{"compound": "the reaction N2H4* → NH2NH* + H* on Ru(10-15) precovered with 1.2 chd per nm²", "system": "1.69 nm² cell, chd: 1,3-cyclohexadiene", "method": "RPBE//rev-vdW-DF2", "remark": "the clean surface's cell may differ in width", "difference in gas-referenced transition-state energy between the covered and clean surfaces (covered − clean) [eV]": 0.63}
{"compound": "surface reaction Rh(CH2CHCH2)(CO)2* → Rh(CO)2* + CH2CHCH2* on the (011) face of MnP-type RhSi (lattice axes ordered b < a < c) with Si termination and 12.6 preadsorbed Si per nm²", "system": "cell cross-section 1.58 nm^2", "method": "harmonic transition-state theory on r2SCAN+rVV10//rev-vdW-DF2", "remark": "the same calculation in rev-vdW-DF2 missed its lab check on clean surfaces' barriers; the search may have missed a lower arrangement of the layer; may be too fast, as any rise to the separated fragments isn't counted", "log10 of the probability of reaction per surface impingement from the gas at 300 °C": 0.0}
{"compound": "the reaction HI* → H* + I* on Rh(111) precovered with 3.0 PF3 per nm²", "system": "1.01 nm² cell", "method": "RPBE//rev-vdW-DF2", "remark": "not checked against measurements", "ΔE_r (each adsorbed species calculated separately) [eV]": -1.76}
{"compound": "zircon (ZrSiO4)", "system": "Ag_Zr", "method": "DFT-HSE06", "remark": "this charge state isn't settled", "Ag–O nearest-neighbour bond length for charge -2 [Å]": 2.19, "off-center distance of the Ag dopant, charge state -2 [Å]": 0.00, "Ag–O nearest-neighbour bond length for charge -3 [Å]": 2.29, "off-center distance of the Ag dopant, charge state -3 [Å]": 0.00}
{"compound": "elementary step Mo(CO)6* → Mo(CO)5* + CO* on the Si-terminated tetragonal MoSi2(112) slab bearing 6.1 Cl per nm²", "system": "cell cross-section 1.65 nm^2", "method": "rev-vdW-DF2", "remark": "this method missed its lab check on clean surfaces' barriers; the surface itself rearranges; the search may have missed a lower arrangement of the layer; may include a further rebuilding of the surface", "forward barrier E_a,fwd, referenced to the adsorbed reactant [eV]": 1.58, "TS energy vs. gas-phase reactant [eV]": 1.07}
{"compound": "gaseous Sn(MeCp)2", "system": "name: bis(methylcyclopentadienyl)tin", "method": "ωB97X-D3(BJ)", "net atomic charge of tin in the Hirshfeld scheme [e]": 0.38, "Hirshfeld charge on each methylcyclopentadienyl ligand [e]": -0.19}
{"compound": "2H-MoS2", "space_group": "No. 194", "system": "C_S", "method": "DD-RSH-CAM", "(0/−1) charge transition level below the CBM [eV]": 0.68}
{"compound": "baddeleyite (ZrO2)", "system": "V_O-Mg_Zr pair, charge +1, spin 1/2, on the O site with 3 Zr at a mean 2.09 Å, about C1 symmetry, nucleus: O with 3 Zr at 2.05 to 2.20 Å, 2.6 Å from the atom with the most spin", "method": "r2SCAN on HSE06 geometries", "remark": "this charge is never the stable one", "spin-up minus spin-down electron count in the atom's Voronoi cell [electrons]": 0.087}
{"compound": "dissociation of Ru(CH3C(CH2)CH3)Cl(CO)3* into RuCl(CO)3* and CH3C(CH2)CH3* on Al/Ru-terminated RuAl(110)", "method": "optB88-vdW//rev-vdW-DF2", "remark": "this method puts whole depositions too far uphill; a ligand is bound by another atom than usual", "ΔE_r (each adsorbed species calculated separately) [eV]": -0.12}
{"compound": "P42/nmc ZrO2 containing 1.56% uncompensated V_O per O site", "system": "pseudomorphic to the polar phase's (111) plane biaxially strained by +2%, adopting its own minimum-energy orientation, Zr32O63 cell", "method": "DFT-PBEsol", "remark": "the same calculation in r2SCAN+rVV10 missed its lab check", "total energy relative to the ferroelectric orthorhombic (Pca2_1) film [meV per formula unit]": 18.5}
{"compound": "Pt/a-Al2O3/Pt junction with (111)-oriented electrodes", "system": "O atom (bonded to 3 Al at 1.83 to 1.91 Å; 4.1 Å into the amorphous Al2O3 from the electrode's outer plane) in a stack", "method": "LAK ΔSCF on r2SCAN geometries", "remark": "atoms' shifts narrowly missed their lab check; one small model of the interface; the oxide's binding energies are probably too high", "O 1s core-electron binding energy (CEBE) from the Fermi level, with one-line calibration to experiment [eV]": 529.91}
{"compound": "α-cristobalite SiO2(101) with 4.9 single silanols per nm²", "system": "band of the rock of CH3 bonded to C (mixed with the twist of CH2 bonded to C and Zn; 2 modes per cell) at the reacting site after the step Hf-O-H* + ZnEt2 → Hf-O-ZnEt* + C2H6 (earlier: HfCl4 binds at O-H and loses Cl as HCl, then H2O replaces the grafted group's Cl with OH, releasing HCl (three times)), 1.6 nm² cell", "method": "r2SCAN+rVV10", "remark": "not checked against measurements; the product may have lower forms", "infrared intensity I_⊥ (per cell, field perpendicular to the surface plane) [km/mol]": 2.0}
{"compound": "amorphous phase of In-Ga-Zn-O with 10:1:1 cation stoichiometry", "system": "Zn atom (bonded to 4 O; 3.66 Å from the defect) at interstitial H (charge +1; as a hydroxyl; nearest metals In at 2.6 Å, Ga at 2.7 Å, In at 2.7 Å, In at 3.3 Å and In at 3.4 Å)", "method": "DFT-r2SCAN", "remark": "not checked against measurements; a learned potential made the glass; includes a lasting rearrangement of the glass; without the cell's charged background, about 0.2 eV higher per unit of positive charge; with the core hole its sign may differ", "Zn 1s BE shift (initial state only) vs. mean Zn BE of the defect-free film [eV]": -0.18, "defect-induced initial-state shift in the Zn 1s binding energy of the same atom [eV]": -0.12}
{"compound": "gas-phase product complex Rh((CH3)3CNH)F5·HF from the protonolysis RhF6 + (CH3)3CNH2", "system": "quartet state", "method": "ωB97X-D3(BJ)", "Rh–F distance (bond broken in the reaction) [Å]": 3.59, "Rh-F Mayer bond order (bond broken by the reaction)": 0.00, "H–N distance (bond broken in the reaction) [Å]": 2.72, "H-N Mayer bond order (bond broken by the reaction)": 0.00, "Rh-N bond distance (bond that forms during the reaction) [Å]": 2.03, "Mayer bond order for the rhodium–nitrogen bond established in the course of the reaction": 0.63}
{"compound": "wurtzite AlN", "system": "Si_Al-Li_Al pair, charge 0, spin 1/2, about C1 symmetry, nucleus: Li with 4 N at 1.93 to 2.36 Å, part of the defect, 2.36 Å from the atom with the most spin", "method": "DFT-HSE06", "N_p↑ − N_p↓ in the atom's PAW sphere [electrons]": 0.002}
{"compound": "hexagonal La2O3", "space_group": "P-3m1", "system": "Au on La's site, with the pure elements as reservoirs", "method": "rev-vdW-DF2 with HSE06 band edges", "remark": "not checked against measurements", "defect formation energy at mid-gap [eV]": 8.02, "q minimizing the formation energy E_f(q) at E_F = E_g/2 above the VBM [e]": -2}